RPBE gives Cu(111) with adsorbed AsH3 and no other surface species or termination layer (intact molecule, surface coverage 1.14 nm^-2) a shortest bond from adsorbate As to surface Cu of 2.49 Å.
r2SCAN+rVV10 gives the reaction O-H* + AlMe2Cl → O-AlMeCl* + CH4 (first ligand exchange) on hydroxylated hexagonal La2O3(0001), with 10.0 OH per nm² (1.20 nm² cell) (remark: not checked against measurements) an adsorption energy before reaction (negative if bound) of -2.82 eV, a reaction energy (from the separated reactants to the separated products) of -3.73 eV, a reaction energy (from the separated reactants to the adsorbed products, before desorption) of -3.94 eV and a desorption energy of the gaseous product of 0.20 eV.
r2SCAN+rVV10//rev-vdW-DF2 gives the reaction Co(tmeda)Cl2* + Al* → Co(tmeda)Cl* + AlCl* on Al/Co-terminated CoAl(110) (tmeda: tetramethylethylenediamine) (remark: this method puts whole depositions too far uphill; the energy of spin polarization is rev-vdW-DF2's; the slab's lower magnetic state isn't used) a reaction energy (each species adsorbed separately) of -1.64 eV.
CCSD(T)//ωB97X-D3(BJ) gives the gas-phase dissociative ionization e⁻ + BMe2(AsH3) → BMe(AsH3) + CH3⁺ + 2 e⁻ (remark: not checked against measurements; a ground state's spin is unsure; the neutral has a lower form) a thermochemical threshold energy at 0 K of 13.31 eV.
rev-vdW-DF2 predicts that a single antimony atom substituted into the molybdenum lattice 2.1 Å beneath the (110) face (remark: this method missed its lab check on pure metals) has a substitution energy (Sb taken from gaseous SbH3 minus 3/2 H2, Mo returned to solid Mo) of -0.39 eV and a segregation energy (from the like site 4.4 Å deep, negative if this site is favored) of 0.26 eV.
r2SCAN+rVV10//rev-vdW-DF2 gives NH3* → NH2* + H* on Ir(111) precovered with 7.8 NH/nm² (surface cell area 1.03 nm²) (remark: not checked against measurements) a reaction energy (each species adsorbed separately) of 0.26 eV.
harmonic transition-state theory on r2SCAN+rVV10//rev-vdW-DF2 gives the reaction Ta((CH3)3CN)(N(CH3)2)(NH2)* + H* → Ta((CH3)3CN)(NH2)* + HN(CH3)2* on N-terminated ε-TaN(10-11) (remark: the same calculation in rev-vdW-DF2 missed its lab check on barriers; the saddle is only one stage's, and another may be higher; a much lower path may exist; DFT didn't follow the whole path) a log10 of the forward rate constant in s⁻¹ (200 °C, per site at unit coverages) of -9.8, a log10 of the forward rate constant in s⁻¹ (300 °C, per site at unit coverages) of -5.9, a log10 of the forward rate constant in s⁻¹ (400 °C, per site at unit coverages) of -3.1 and a log10 of the backward rate constant in s⁻¹ (300 °C, per site at unit coverages) of 2.6.
r2SCAN on r2SCAN+rVV10 geometries predicts that a Ge atom (in GeH2; bonded to 2 H, and to 2 Ru of the surface) of reacted GeH4 (split into GeH2 (on Ru) and 2 × H (on Ru)) on clean RuAl(110) slab (θ = 1.00 nm⁻²) (remark: other products may be lower) has a Bader charge of Ge (ground state) of 0.67 e, a Bader charge of Ge (with the core hole, counting its charge) of 0.41 e and an adsorbate's gain of Bader electrons with the core hole (which overstates the charge transfer) of 1.08.